DFT results

With HSE06 on r²SCAN geometries, we obtain for an O atom (bonded to 3 In, 1 Ga and 1 Zn; 2.48 Å from the defect) at an O vacancy with one H 2.3 Å away (charge +1; as H on metal; the missing O was bonded to 1 In, 1 Ga and 2 Zn; the metals nearest to the vacant site are Ga at 2.0 Å, Zn at 2.2 Å, Zn at 2.4 Å, In at 3.0 Å and Ga at 3.1 Å) in amorphous InGaZnO4 (remark: such values missed their lab check; a learned potential made the glass) a ¹⁷O NMR quadrupolar coupling parameter C_Q of 2.36 MHz.
Calculations on an O atom (bonded to 2 Ga and 1 Zn; 2.87 Å from the defect) at an O vacancy holding one H (charge -1; as H on metal; the missing O was bonded to 3 Ga; nearest metals Ga at 1.6 Å, Ga at 1.7 Å, Ga at 2.2 Å, Ga at 3.2 Å and Ga at 3.3 Å) in amorphous Ga-Zn oxide (Ga:Zn = 5:1) with LAK on r²SCAN geometries (remark: such values missed their lab check; a learned potential made the glass; metals trap two of the electrons) yield a ¹⁷O NMR quadrupolar coupling parameter C_Q of 5.58 MHz.
With HSE06 on r²SCAN geometries, we obtain for an O atom (bonded to 2 In, 1 Ga and 1 Zn; 2.46 Å from the defect) at interstitial H (charge +1; as a hydroxyl; nearest metals Zn at 2.4 Å, In at 2.7 Å, In at 2.8 Å, Zn at 2.9 Å and Ga at 3.2 Å) in amorphous In-Ga-Zn oxide (In:Ga:Zn = 1:4:1) (remark: such values missed their lab check; a learned potential made the glass) a ¹⁷O NMR quadrupolar coupling parameter C_Q of -2.84 MHz.
Calculations on an O atom (bonded to 1 In and 3 Zn; 3.33 Å from the defect) at interstitial H (charge -1; as H on metal; nearest metals In at 1.9 Å, In at 2.0 Å, Zn at 2.8 Å, In at 2.9 Å and Zn at 3.1 Å) in non-crystalline In-Zn oxide of metal composition In:Zn = 1:2 with DFT-r2SCAN (remark: such values missed their lab check; a learned potential made the glass; usually not the lowest form at this charge; the sign means little, as η is near 1) yield a ¹⁷O NMR quadrupolar coupling parameter C_Q of 2.18 MHz and an electric field gradient asymmetry parameter of 0.98.
Calculations on an O atom (bonded to 2 In and 1 Ga; 3.11 Å from the defect) at an O vacancy holding one H (charge -1; as H on metal; the missing O was bonded to 1 In and 2 Ga; nearest metals Ga at 1.7 Å, Ga at 1.9 Å, In at 1.9 Å, In at 3.2 Å and In at 3.3 Å) in amorphous In-Ga oxide (In:Ga = 2:1) with DFT-r2SCAN (remark: such values missed their lab check; a learned potential made the glass; it may ionize in a larger cell; metals trap two of the electrons, and in HSE06 such forms are almost never as stable as charge +1) yield a ¹⁷O NMR quadrupolar coupling parameter C_Q of 4.67 MHz and an electric field gradient asymmetry parameter of 0.65.
Calculations on an O atom (bonded to 2 In and 2 Zn; 2.09 Å from the defect) at interstitial H (charge -1; as a hydroxyl; nearest metals Ga at 2.2 Å, Zn at 2.3 Å, In at 2.4 Å, In at 3.0 Å and In at 3.0 Å) in amorphous In-Ga-Zn-O (In:Ga:Zn = 2:1:1) with HSE06 on r²SCAN geometries (remark: such values missed their lab check; a learned potential made the glass; it may ionize in a larger cell; metals trap two of the electrons, and in HSE06 such forms are almost never as stable as charge +1; the sign means little, as η is near 1) yield a ¹⁷O NMR quadrupolar coupling parameter C_Q of 2.55 MHz.
With DFT-r2SCAN, we obtain for an O atom (bonded to 3 Ga; 3.74 Å from the defect) at an O vacancy (charge +2; the missing O was bonded to 4 Ga; nearest metals Ga at 2.1 Å, Ga at 2.1 Å, Ga at 2.3 Å, Ga at 2.4 Å and Ga at 3.1 Å) in am-Ga$_{2}$O$_{3}$ (remark: such values missed their lab check; a learned potential made the glass) a ¹⁷O NMR quadrupolar coupling parameter C_Q of 6.05 MHz and an electric field gradient asymmetry parameter of 0.14.
With LAK on r²SCAN geometries, we obtain for an O atom (bonded to 1 In and 3 Ga; 2.81 Å from the defect) at an O vacancy with one H 2.2 Å away (charge -1; as H on metal; the missing O was bonded to 3 Ga; the metals nearest to the vacant site are Ga at 1.5 Å, Ga at 1.6 Å, Ga at 2.2 Å, In at 3.2 Å and Ga at 3.4 Å) in non-crystalline In-Ga oxide of metal composition In:Ga = 1:5 (remark: such values missed their lab check; a learned potential made the glass; metals trap two of the electrons, and in HSE06 such forms are almost never as stable as charge +1) a ¹⁷O NMR quadrupolar coupling parameter C_Q of -0.79 MHz.
Calculations on an O atom (of a hydroxyl; neighbours In at 2.16 Å (which has 6 O), In at 2.25 Å (5 O); H at 0.981 Å; 0.98 Å from the defect) at interstitial H (charge +1; as a hydroxyl; nearest metals In at 2.6 Å, In at 2.6 Å, In at 2.6 Å, In at 2.8 Å and In at 3.4 Å) in amorphous In-Zn oxide (In:Zn = 5:1) with HSE06 on r²SCAN geometries (remark: such values missed their lab check; a learned potential made the glass) yield a ¹⁷O NMR quadrupolar coupling parameter C_Q of -5.30 MHz and an electric field gradient asymmetry parameter of 0.85.
With HSE06 on r²SCAN geometries, we obtain for an O atom (bonded to 2 In and 2 Ga; 3.26 Å from the defect) at an O vacancy (charge 0; the missing O was bonded to 2 In and 1 Ga; nearest metals In at 1.6 Å, Ga at 1.6 Å, In at 2.3 Å, In at 3.2 Å and Ga at 3.5 Å) in non-crystalline In-Ga oxide of metal composition In:Ga = 3:1 (remark: such values missed their lab check; a learned potential made the glass) a ¹⁷O NMR quadrupolar coupling parameter C_Q of 2.83 MHz.
Calculations on an O atom (bonded to 2 Ga and 1 Zn; 2.93 Å from the defect) at interstitial H (charge -1; as a hydroxyl; nearest metals Zn at 2.4 Å, Ga at 2.5 Å, Ga at 2.6 Å, Zn at 2.6 Å and Ga at 2.9 Å) in non-crystalline Ga-Zn oxide of metal composition Ga:Zn = 1:1 with DFT-r2SCAN (remark: such values missed their lab check; a learned potential made the glass; metals trap two of the electrons) yield a ¹⁷O NMR quadrupolar coupling parameter C_Q of 4.85 MHz and an electric field gradient asymmetry parameter of 0.65.
With LAK on r²SCAN geometries, we obtain for an O atom (bonded to 1 In, 1 Ga and 1 Zn; 2.74 Å from the defect) at an O vacancy (charge 0; the missing O was bonded to 2 In and 2 Zn; nearest metals Zn at 1.8 Å, In at 1.9 Å, Zn at 2.1 Å, In at 2.4 Å and Ga at 3.4 Å) in amorphous In-Ga-Zn-O (In:Ga:Zn = 4:2:3) (remark: such values missed their lab check; a learned potential made the glass) a ¹⁷O NMR quadrupolar coupling parameter C_Q of 4.00 MHz.